Simulation summary

Q: What does DFT-r2SCAN give for triclinic Cu3AgGe2S4Te2 [P1]?
A: The formation energy is -0.29 eV per atom.

Q: What does AM05 give for cubic perovskite BaNbO3 [Pm-3m] (remark: doubtful: it includes the strain energy of another functional's geometry)?
A: The formation energy is -3.07 eV per atom.

Task: estimate the PET-OMat-S (machine-learned potential) result for cubic intermetallic La2IrRh [Fm-3m].
Answer: formation energy -0.62 eV per atom

Q: What does DFT-HSE06 give for orthorhombic NaLi2Se9 (sodium lithium selenide) [Imm2]?
A: The formation energy is -0.39 eV per atom.

Task: estimate the DFT-r2SCAN result for tetragonal intermetallic NbIn3 [I4/mmm].
Answer: formation energy -0.03 eV per atom

Q: What does vdW-DF3-opt1 give for cubic intermetallic YZn4Ag [F-43m]?
A: The formation energy is -0.22 eV per atom.

Task: estimate the MACE-MPA-0 (machine-learned potential) result for tetragonal Ag2CuAsS4 [I-42m].
Answer: formation energy -0.10 eV per atom

Task: estimate the DFT-PBEsol result for HfSn3S8 [P2].
Answer: formation energy -0.58 eV per atom

Task: estimate the DFT-r2SCAN result for TiTaSi2 [Immm].
Answer: formation energy -0.40 eV per atom

Q: What does rVV10 give for triclinic HgHCl [P1]?
A: The formation energy is -0.37 eV per atom.

Q: What does DFT-r2SCAN give for cubic Sc3ZnN (scandium zinc nitride) [Pm-3m]?
A: The formation energy is -1.12 eV per atom.

Q: What does DFT-HSE06 give for tetragonal intermetallic NbPd2Cu [P4/mmm]?
A: The formation energy is -0.10 eV per atom.

Q: What does BEEF-vdW give for monoclinic intermetallic TiTa2W3 [P2/m]?
A: The formation energy is -0.03 eV per atom.

Q: What does PET-MAD-S 1.6 (machine-learned potential) give for tetragonal intermetallic TiMo5 [P4/mmm]?
A: The formation energy is -0.09 eV per atom.

Task: estimate the OFR2 result for trigonal CaAu2Se2 (calcium gold selenide) [P-3m1].
Answer: formation energy -0.68 eV per atom

Task: estimate the DFT-HSE06 result for rhombohedral InBiTe2 (indium bismuth telluride) [R3m] (remark: doubtful: it includes the strain energy of another functional's geometry).
Answer: formation energy -0.25 eV per atom

Q: What does TM give for cubic Ta4CO3 [Pm-3m]?
A: The formation energy is -0.95 eV per atom.

Task: estimate the DFT (LDA) result for orthorhombic Zn2CdSe3 (zinc cadmium selenide) [I212121] (remark: doubtful: it includes the strain energy of another functional's geometry).
Answer: formation energy -0.47 eV per atom

Q: What does PET-OMAD-S (machine-learned potential) give for rhombohedral ordered Cd0.2Zn0.8S [R3m]?
A: The formation energy is -0.77 eV per atom.

Q: What does RPA@r2SCAN give for trigonal ordered W0.5Mo0.5N [P3m1] (remark: doubtful: it includes the strain energy of another functional's geometry)?
A: The formation energy is -0.02 eV per atom.

Q: What does optB88-vdW give for rhombohedral BiGaSb2S6 [R3m] (remark: doubtful: it includes the strain energy of another functional's geometry)?
A: The formation energy is -0.45 eV per atom.

Task: estimate the DFT-r2SCAN result for cubic HfV3C4 (hafnium vanadium carbide) [Pm-3m].
Answer: formation energy -0.58 eV per atom

Task: estimate the rev-vdW-DF2 result for tetragonal Ru3HgSiGe [I4/mmm] (remark: doubtful: it includes the strain energy of another functional's geometry).
Answer: formation energy -0.04 eV per atom

Task: estimate the BLYP result for Sc2NbZn [P4/mmm] (remark: doubtful: it includes the strain energy of another functional's geometry).
Answer: formation energy -0.13 eV per atom

Q: What does PET-MAD-S 1.6 (machine-learned potential) give for tetragonal BaHgBiH (barium mercury bismuth hydride) [P4/nmm]?
A: The formation energy is -0.53 eV per atom.

Q: What does PET-MAD-S 1.6 (machine-learned potential) give for Hg4S3Te [Pmn21]?
A: The formation energy is -0.21 eV per atom.

Task: estimate the revTPSS result for tetragonal intermetallic Ti2Al [I4/mmm].
Answer: formation energy -0.28 eV per atom

Q: What does MS-B86bl give for KNO2 [Cm]?
A: The formation energy is -0.83 eV per atom.
In experiments on KNO2 (Cm), the formation enthalpy is -370.2 kJ/mol (monoclinic, 298 K).

Q: What does PET-OMAD-S+D3(BJ) (machine-learned potential) give for monoclinic MgZn2AsClI2 [Pm]?
A: The formation energy is -0.80 eV per atom.

Task: estimate the r2SCAN+rVV10 result for MgZnHfO4 [Imma] (remark: doubtful: it includes the strain energy of another functional's geometry).
Answer: formation energy -2.93 eV per atom

Q: What does SevenNet-l3i5+D3(BJ) (machine-learned potential) give for Cs2Li2SnO4 [C2/m]?
A: The formation energy is -1.72 eV per atom.

Q: What does OFR2 give for tetragonal intermetallic NbCuRhAl [P4mm]?
A: The formation energy is -0.45 eV per atom.